## gas-phase dissociative ionization e⁻ + SiMe(OEt)2 → Si(OEt)2 + CH3⁺ + 2 e⁻
r²SCAN-D4//ωB97X-D3(BJ) results
remark: not checked against measurements
thermodynamic threshold energy at 0 K: 11.95 eV

## amorphous 3:1:2 indium-gallium-zinc oxide, O atom (of a hydroxyl; neighbours Zn at 1.99 Å (which has 5 O), In at 2.21 Å (6 O), In at 2.45 Å (6 O); H at 0.967 Å; 0.97 Å from the defect) at interstitial H (charge +1; as a hydroxyl; nearest metals Zn at 2.5 Å, Ga at 2.5 Å, In at 2.6 Å, In at 2.8 Å and In at 2.9 Å)
r²SCAN with half a core hole results
remark: such values missed their lab check; a learned potential made the glass
O K-edge NEXAFS onset shift referenced to the same atom without the defect: 2.49 eV
defect-induced shift of the same atom's O K-edge absorption centroid: 1.24 eV

## the gas-phase dissociation LaCl3(SMe2) → LaCl2(SMe2) + Cl
B2GP-PLYP-D3(BJ)//ωB97X-D3(BJ) results
remark: not checked against measurements
0 K bond dissociation energy: 5.62 eV

## Si–N scission by H<sub>3</sub>PO<sub>4</sub>(aq) at Si(NH<sub>2</sub>)<sub>2</sub>-NH in cyclo-Si(NH<sub>2</sub>)<sub>2</sub>NH(SiH<sub>2</sub>NH)<sub>2</sub> (Si3N4 cluster model), with 3 extra explicit water molecules and 1 M etchant, via an associative route
PBE0-D3(BJ)/SMD//B3LYP-D4 results
remark: this method missed its lab check; the change with temperature is unreliable; ωB97M-V's Si-N barriers are far below those from measured etch rates
per-bond log10 TST rate (rate in s⁻¹) for 1 M etchant at T = 80 °C: 9.3
per-bond log10 TST rate (rate in s⁻¹) for 1 M etchant at T = 160 °C: 9.1

## Σ9 (221)[1-10] symmetric tilt grain boundary in CsCl-type NiAl doped with interstitial carbon, number of solute atoms per unit GB area = 1.35 nm⁻²
r²SCAN results
remark: a lower structure may exist
nearest-neighbour C–Ni spacing (minimum): 1.91 Å
nearest-neighbour C–Al spacing (minimum): 1.99 Å
Q<sub>Bader</sub> of solute C: -2.35 e
segregation-induced normal expansion of the grain boundary, relative to the undecorated boundary: 0.03 Å

## OH-covered Cu<sub>2</sub>O(100) (5.6 bridging OH per nm²), a model for native Cu oxide, dicarbonyl(cyclopentadienyl)cobalt adsorbed, simulation cell cross-section 1.43 nm²
optB88-vdW//r²SCAN+rVV10 results
remark: not checked against measurements
non-dissociative adsorption energy (negative if bound): -0.83 eV

## aqueous oxidation of the Si-As bond of Si(OH)3-AsH2 (a cluster model of arsenic-doped silicon) by H2O2, 3 extra explicit H2O, [etchant] = 1 M, multistep oxidation, not the lowest path found
r²SCAN-D4/SMD//B3LYP-D4 results
remark: this method missed its lab check
Gibbs free energy of activation ΔG‡ at 25 °C for the greatest climb from the reactants or any previously reached minimum: 60.6 kJ/mol

## gaseous C5F7 (SMILES FC1=[C]C(F)(F)C(F)(F)C1(F)F)
ωB97M-V//ωB97X-D3(BJ) results
remark: not checked against measurements
EA_ad: 3.53 eV

## gas-phase dissociative ionization e⁻ + Rh(allyl)(CO)2 → Rh(CO)2 + allyl⁺ + 2 e⁻
r²SCAN-D4//ωB97X-D3(BJ) results
remark: not checked against measurements
thermodynamic threshold energy at 0 K: 11.47 eV

## alpha-quartz SiO<sub>2</sub> (P3<sub>2</sub>21, No. 154), Na replacing Si
r²SCAN results
number of unpaired electrons in the +3 charge state: 0.0
number of unpaired electrons in the +1 charge state: 0.0
number of unpaired electrons in the 0 charge state: 1
number of unpaired electrons in the -1 charge state: 0.0
number of unpaired electrons in the -2 charge state: 1
number of unpaired electrons in the -3 charge state: 0.0

## unstrained Si<sub>0.75</sub>Ge<sub>0.25</sub>(001) with an overlayer of SiO<sub>2</sub>, model's only Si atom bonded to two Ge, one O and one Si in the Si0.75Ge0.25 in a stack
PBEsol on HSE06 geometries results
remark: atoms' shifts narrowly missed their lab check; one small model of the interface; the alloy is an ordered stand-in; the frozen core made Si's shifts 12% too large in test molecules
initial-state Si 2p binding-energy shift (relative to the mean line inside the Si0.75Ge0.25): 0.60 eV

## Cu (Fm-3m, No. 225), indium as a solute on the (111) face, unreconstructed vicinal (332) surface, close-packed B-type steps (triangular microfacet), terrace width 11.7 Å, one In atom per 7.6 Å of step length
GGA-PBEsol results
remark: not checked against measurements; sensitive to the k-mesh
energetic preference for the best step site over the best terrace site (positive for accumulation at steps): 0.18 eV
change in step formation energy per unit length when In moves from a terrace site to a step site: -23 meV/Å
log₁₀(θ<sub>step</sub>/θ<sub>terrace</sub>) for the most favorable step and terrace sites in the dilute Boltzmann limit at 25 °C: 3.0
log₁₀(θ<sub>step</sub>/θ<sub>terrace</sub>) for the most favorable step and terrace sites in the dilute Boltzmann limit at 200 °C: 1.9
log₁₀(θ<sub>step</sub>/θ<sub>terrace</sub>) for the most favorable step and terrace sites in the dilute Boltzmann limit at 400 °C: 1.3

## H-transfer step from adsorbed CH<sub>2</sub>NH<sub>2</sub> to the Ru(10-15) surface, CH<sub>2</sub>NH<sub>2</sub>* → CHNH<sub>2</sub>* + H*
harmonic transition-state theory on optB88-vdW//rev-vdW-DF2 results
remark: the same calculation in rev-vdW-DF2 missed its lab check on barriers
log₁₀ of the forward rate constant k<sub>f</sub> (s⁻¹) at 200 °C: 6.5
log₁₀ of the forward rate constant k<sub>f</sub> (s⁻¹) at 300 °C: 7.6
log₁₀ of the forward rate constant k<sub>f</sub> (s⁻¹) at 400 °C: 8.4
log₁₀(k_−1/s⁻¹), reverse step, per site with θ = 1 for each reacting adsorbate, T = 300 °C: 7.1

## amorphous InGaZnO<sub>4</sub> generated with a cooling rate of 270 K/ps, O atom (bonded to 1 In and 3 Zn; 2.87 Å from the defect) at interstitial H (charge -1; as H on metal; nearest metals Zn at 1.6 Å, In at 1.8 Å, Ga at 2.5 Å, Zn at 3.0 Å and In at 3.2 Å)
r²SCAN results
remark: such values missed their lab check; a learned potential made the glass; usually not the lowest form at this charge
nuclear quadrupole coupling constant C_Q of ¹⁷O: 1.37 MHz
quadrupole asymmetry parameter η: 0.29

## gas-phase electron-impact dissociative ionization CrO<sub>2</sub>F + e⁻ → O⁺ + CrOF + 2e⁻
PBE0-D3(BJ)//ωB97X-D3(BJ) results
remark: not checked against measurements; the double hybrid and the other functionals disagree
thermodynamic threshold energy at 0 K: 18.08 eV

## thermal ALD of NiSi2 on Si-terminated NiSi2(111) from Ni(CH2CHCH2)2, then Si2H6, doses: 10 Pa for 2 s then 100 Pa for 10 s, with 5 s purges
a mean-field microkinetic model on r²SCAN+rVV10//rev-vdW-DF2 (worse than guessing on published processes) results
remark: this model missed its lab check; growth from the precursor alone may be false; the model has no sink for the precursor's carbon, so any that stays limits growth; saturation is unsure, as dense layers rebuild the surface; unlimited, CVD-like growth from an endless supply of gas, with solid C favoured; the amount may depend on the film's assumed reach
net Ni GPC at 300 °C: 73 atoms/nm²
net Si GPC at 300 °C: 150 atoms/nm²
net Ni GPC at 400 °C: 310 atoms/nm²
net Si GPC at 400 °C: 620 atoms/nm²

## t-HfO<sub>2</sub> (110) slab in vacuum (P42/nmc, 3 cation layers), indices in the a, b, c = 3.6, 3.6, 5.2 Å setting, adsorbate-free
r²SCAN+rVV10 results
remark: not checked against measurements; the film left that phase as it relaxed, and what it became depends on the search
surface excess energy per unit area relative to the parent crystal, averaged over both sides: 1.695 J/m²
energy with respect to the bulk monoclinic (P21/c) phase: 1044.5 meV per cation
magnitude of the vacuum-level step across the film: 0.01 eV

## the coincidence interface of Si-terminated NiSi2(111) with Ta-terminated WC-type TaN(0001), matched at 7:12 surface cells, rotated by 10.9°, TaN strained by -1% and -1%
r²SCAN results
remark: an idealized interface
r<sub>min</sub>(Ni–N) across the interface: 4.12 Å
r<sub>min</sub>(Ni–Ta) across the interface: 3.01 Å
r<sub>min</sub>(Si–N) across the interface: 3.57 Å
r<sub>min</sub>(Si–Ta) across the interface: 2.47 Å

## gaseous TaI, name: tantalum monoiodide
ωB97M-V//ωB97X-D3(BJ) results
remark: a ground state's spin is unsure
ΔE<sub>elec</sub>(triplet − quintet): -0.12 eV

## *TaNBr<sub>4</sub> + *H → *TaNBr<sub>3</sub> + *HBr step over N-terminated ε-phase TaN(10-11)
rev-vdW-DF2 results
remark: this method missed its lab check; close to its periodic image, so may depend on the cell's size; the barrier may be far too high, as the path may not begin at the reactant's lowest pose; only an estimate, as no saddle converged
E<sub>a</sub> relative to separately adsorbed reactants: 3.34 eV

## titanium-doped tetragonal-phase Hf<sub>0.5</sub>Zr<sub>0.5</sub>O<sub>2</sub> (P42/nmc), doping level 12.5% of cation sites, coherent with the (001) plane of the polar phase at +2% biaxial strain, in its own most stable orientation, one SQS supercell (Hf<sub>14</sub>Zr<sub>14</sub>Ti<sub>4</sub>O<sub>64</sub>)
r²SCAN+rVV10 results
remark: the tetragonal cell is distorted, and is tetragonal only on average
mean Born dynamical charge of Ti: 5.20 e
mean Born dynamical charge of Hf: 5.29 e
mean Born dynamical charge of Zr: 5.37 e
mean Born dynamical charge of O: -2.66 e

## AuAl<sub>2</sub> (Fm-3m, No. 225), off-center N on the Au site
RPBE + defect scattering theory results
remark: not checked against measurements; spin-orbit coupling would change it
residual resistivity per atomic percent in the dilute limit: 16.2 μΩ cm per at.%

## Ta<sub>2</sub>O<sub>5</sub> model cluster TaO(OH)<sub>2</sub>-OTaO(OH)<sub>2</sub> at the second transition state of its tantalum–oxygen bond scission by H<sub>3</sub>PO<sub>4</sub> in aqueous medium, 3 further explicit waters, etchant at 1 mol/L, a path on which the metal first binds the new group; at this point: 2 H transfers
B3LYP-D4/C-PCM results
r(Ta–O_leaving): 2.068 Å
imaginary frequency (absolute value): 837 1/cm

## amorphous 1:3:2 indium-gallium-zinc oxide, In atom (with a share of the trapped electrons; neighbours O at 2.14 and 2.43 Å; nearest metal Ga at 3.01 Å; 2.57 Å from the defect) at interstitial H (charge -1; as a hydroxyl; nearest metals Ga at 2.4 Å, Ga at 2.4 Å, In at 2.6 Å, In at 2.6 Å and Ga at 3.0 Å)
r²SCAN ΔSCF results
remark: not checked against measurements; a learned potential made the glass; it may ionize in a larger cell; metals trap two of the electrons, and in HSE06 such forms are almost never as stable as charge +1; without the cell's charged background, about 0.2 eV higher per unit of positive charge
In 3d chemical shift in binding energy, referenced to the average of all In sites in the defect-free film: -0.58 eV

## N–Ne pair (neutral atoms, isolated), most stable electronic state found within the spin-unrestricted approach
scalar-relativistic MP2 results
remark: unlike r2SCAN's
net number of unpaired electrons at 0.7 Å: 3

## PF<sub>2</sub>(a) → PF(a) + F(a) on RhAl(110)-Al/Rh
harmonic transition-state theory on RPBE//rev-vdW-DF2 results
remark: the saddle has no imaginary mode on a rigid slab
log₁₀ of the forward rate constant k<sub>f</sub> (s⁻¹) at 200 °C: 8.9
log₁₀ of the forward rate constant k<sub>f</sub> (s⁻¹) at 300 °C: 9.7
log₁₀ of the forward rate constant k<sub>f</sub> (s⁻¹) at 400 °C: 10.2
log₁₀(k_−1/s⁻¹), reverse step, per site with θ = 1 for each reacting adsorbate, T = 300 °C: 9.7

## a bilayer of WSSe (S-W-Se from the bottom) on WSSe (Se-W-S from the bottom) in AbA BcB stacking, sites lettered from the bottom, anions in capitals
LDA results
remark: not checked against measurements
interlayer distance between facing atomic planes: 2.890 Å
out-of-plane potential difference (top minus bottom, in vacuum): -95.7 mV
ω<sub>shear</sub> (rigid layers): 18.5 1/cm
layer-breathing mode (LBM) frequency for rigid layers: 28.4 1/cm
splitting between the two highest valence bands at K: 103 meV
average electrostatic potential at the top-layer atoms relative to the bottom-layer atoms: -94.2 mV

## clean (110) surface of tungsten, reaction Mo(NtBu)2(NMe2)2 → Mo(NtBu)2(NMe2)* + NMe2* (Mo(NtBu)2(NMe2)2 = bis(tert-butylimido)bis(dimethylamido)molybdenum) at a full inhibitor layer of bis(dimethylamino)dimethylsilane (bound by SiMe2(NMe2)2 → SiC4H12N* + C2H6N*; 1.3 per nm²), less one molecule per cell,, 10 Pa gas pressure, 1.48 nm² cell
transition-state theory on rev-vdW-DF2//r²SCAN+rVV10 results
remark: not checked against measurements; an unconfirmed saddle; the inhibitors move aside, over an unknown barrier; with estimated vibrations
common logarithm of the rate coefficient for the reverse process (per second) at 250 °C: 7.3
log10 of the reaction probability at 250 °C: 0.0

## breaking of the Zr-O bond in a cluster model of ZrO<sub>2</sub>, Zr(OH)<sub>3</sub>-OZr(OH)<sub>3</sub>, on reaction with OH⁻ in the aqueous phase, 3 additional explicit water molecules, 1 M etchant, hydrolysis
ωB97M-V/SMD//B3LYP-D4 results
remark: this method missed its lab check; the metal has fewer neighbors than in many solids, so may react far more easily than its film; the metal may hold too few waters; ωB97M-V's barriers on metals are below measured ones; forms with a further bridge, which can be much lower, were left out
gas-phase electronic energy component of the Gibbs free energy of activation at 25 °C: 16.9 kJ/mol
continuum solvation contribution to the Gibbs energy of activation at 25 °C: 24.5 kJ/mol
ΔZPVE term in ΔG‡ (25 °C): 3.1 kJ/mol
thermal enthalpy contribution to the Gibbs free energy of activation at 25 °C: -4.8 kJ/mol
ΔG‡ − ΔH‡ at 25 °C (entropic term, −TΔS‡): 9.6 kJ/mol

## zinc-blende GaAs (F-43m), H on As's site, charge +2, H relaxed off the site, no free-carrier scattering, 1e20 defects/cm³
r²SCAN + T-matrix and Boltzmann transport results
remark: this method missed its lab check on dopants that give free carriers; the defect's scattering is probably a little low; rough, as an atom is too loosely held to be harmonic
lattice thermal conductivity κ<sub>L</sub> at 300 K including only the force-constant perturbation of the defect: 14.0 W/m·K

## CoSi2 (Fm-3m), fluorite-type structure, in tension along [111], other stresses relaxed
r²SCAN results
remark: the structure may change to another form before the highest stress; past the first instability in r2SCAN
lateral strain in the [1-10] direction at 25% elongation: -5.4 %
lateral strain in the [1-10] direction at 27.5% elongation: -5.8 %
lateral strain in the [1-10] direction at 30% elongation: -6.2 %
lateral strain in the [1-10] direction at 32.5% elongation: -6.6 %
lateral strain in the [1-10] direction at 35% elongation: -7.1 %
lateral strain in the [1-10] direction at 37.5% elongation: -7.9 %

## a-Ta<sub>2</sub>O<sub>5</sub> (4.7 OH/nm²), reaction O-H* + MoO2Cl2 → O-MoO2Cl* + HCl at a full inhibitor layer of trimethoxy(propyl)silane (bound by Si(nPr)(OMe)3 + H* → SiC5H13O2* + CH4O; 1.6 per nm²), simulation cell cross-section 1.27 nm²
HSE06-D3(BJ)//r²SCAN+rVV10 results
remark: not checked against measurements; one patch of a glass that a learned potential made; the slab has a lower form
apparent barrier (transition state vs. separated reactants): -0.41 eV
energy barrier with respect to the adsorbed state: 0.67 eV
E<sub>TS</sub>(inhibited) − E<sub>TS</sub>(uninhibited), each at its best site: 0.96 eV
reaction energy from the separated reactants to the adsorbed products: -0.86 eV
ΔE<sub>r</sub> for non-interacting reactants going to non-interacting products: -0.41 eV